{"formula": "Au2F8Zn", "sg": "P21/c", "xc": "DFT-r2SCAN", "rms vibrational amplitude of zinc along a single axis at T = 0 K [Å]": 0.045, "rms vibrational amplitude of gold along a single axis at T = 0 K [Å]": 0.035, "rms vibrational amplitude of fluorine along a single axis at T = 0 K [Å]": 0.068}
{"formula": "BaSrMgAsP", "sg": "Cmc21", "xc": "r2SCAN+rVV10 and r2SCAN", "elastic constant C44 [GPa]": 26.3, "elastic constant C55 [GPa]": 34.3, "elastic constant C66 [GPa]": 35.7}